Calculated properties

CrZrTaO₆ in P4₂nm, #102 by r2SCAN+U → bulk modulus B0 225 GPa